| Crystal | Theory | Remark | Dissociation energy at 0 K [eV] |
|---|---|---|---|
| the gas-phase dissociation MoH(CO)2 → MoH(CO) + CO | PBE0-D3(BJ)//ωB97X-D3(BJ) | not checked against measurements | 1.90 |
| gas-phase dissociation AlEtCl → AlCl + C2H5 | ωB97M-V//ωB97X-D3(BJ) | not checked against measurements | 1.09 |
| the gas-phase dissociation CrH2 → CrH + H | ωB97M-V//ωB97X-D3(BJ) | not checked against measurements | 2.14 |
| gas-phase dissociation AlH2(nBu) → AlH(nBu) + H | r²SCAN-D4//ωB97X-D3(BJ) | not checked against measurements | 3.44 |
| gas-phase dissociation SiH2(OEt)2 → SiH2(OEt) + OEt | r²SCAN-D4//ωB97X-D3(BJ) | not checked against measurements; a structure keeps a stray imaginary mode | 4.66 |
| the gas-phase dissociation TeO2F2 → TeOF2 + O | r²SCAN-D4//ωB97X-D3(BJ) | not checked against measurements | 1.97 |
| the gas-phase dissociation RhCp(PH3) → RhCp + PH3 | B2GP-PLYP-D3(BJ)//ωB97X-D3(BJ) | not checked against measurements; a ground state's spin is unsure | 1.69 |
| gas-phase dissociation InMe2(tBu) → InMe(tBu) + CH3 | r²SCAN-D4//ωB97X-D3(BJ) | not checked against measurements | 2.32 |
| reaction SiOFBr(g) → SiOF(g) + Br(g) | r²SCAN-D4//ωB97X-D3(BJ) | not checked against measurements | 3.64 |
| reaction HfFCl(g) → HfCl(g) + F(g) | r²SCAN-D4//ωB97X-D3(BJ) | not checked against measurements | 6.99 |
| gas-phase dissociation Si(allyl)Me3 → Si(allyl)Me2 + CH3 | ωB97M-V//ωB97X-D3(BJ) | not checked against measurements | 3.84 |
| reaction MoCl(CO)₅(g) → Mo(CO)₅(g) + Cl(g) | B2GP-PLYP-D3(BJ)//ωB97X-D3(BJ) | not checked against measurements | 2.47 |
| gas-phase dissociation ZnMe(OiPr) → Zn(OiPr) + CH3 | B2GP-PLYP-D3(BJ)//ωB97X-D3(BJ) | not checked against measurements | 3.14 |
| gas-phase dissociation SiEtCl3 → SiEtCl2 + Cl | B2GP-PLYP-D3(BJ)//ωB97X-D3(BJ) | not checked against measurements | 4.73 |
| dissociation of gaseous Sc(OH)₂ into Sc(OH) and OH | r²SCAN-D4//ωB97X-D3(BJ) | not checked against measurements | 5.21 |
| reaction IrF₃(g) → IrF₂(g) + F(g) | B2GP-PLYP-D3(BJ)//ωB97X-D3(BJ) | not checked against measurements | 3.04 |